Simulation summary

Within DFT-LDA, Al8PdSc2 [P4/mmm] is found to have a ΔH_f of -0.54 eV per atom.

Within r2SCAN+U, Rb16MnFe15F48 [Fmmm] is found to have a ΔH_f of -2.80 eV per atom.

Cu2HgO4 [I41/a] was studied in r2SCAN+rVV10, where its ΔH_f equals -0.62 eV per atom.

Within r2SCAN+rVV10, Ruddlesden–Popper Sr3Ti2O7 [I4/mmm] is found to have a ΔH_f of -3.47 eV per atom.

Within r²SCAN, GeSe4Zn2 [I-42m] is found to have a ΔH_f of -0.61 eV per atom.

Within GGA-PBEsol, AgGa7Al8Sb16 [P1] is found to have a ΔH_f of -0.07 eV per atom.

CuGaSe3Zn [C222] was studied in r²SCAN, where its ΔH_f equals -0.66 eV per atom.

AlDyIr [Pnma] was studied in r²SCAN, where its ΔH_f equals -1.05 eV per atom.

Within r2SCANh, O4TiV2 [P-1] is found to have a ΔH_f of -2.88 eV per atom.

Within r²SCAN, Sr3AlAs3 [Cmce] is found to have a ΔH_f of -1.28 eV per atom.

Cd3W(H2PO3)8·4H2O [P1] was studied in r2SCAN+rVV10, where its ΔH_f equals -1.40 eV per atom.

B8Pd15Ti [Cm] was studied in r²SCAN, where its ΔH_f equals -0.27 eV per atom.